DFT results

Within HSE06, the oxygen vacancy complexed with NH in the vicinity of the SiO$_2$/InGaZnO$_4$ interface (both amorphous, model 2) (a-InGaZnO$_4$ side of interface 1, d = 2.3 Å) (remark: one site in one model; a metastable level; the glass itself may hold the carrier; the passivant doesn't stay bonded at the defect; the defect moves or rebonds away from this site; includes a wider rearrangement of the stack; an unsure charge correction; this method missed its lab check) is found to have a thermodynamic transition level ε(+5/+4) relative to the valence band maximum of amorphous InGaZnO$_4$ of 1.87 eV.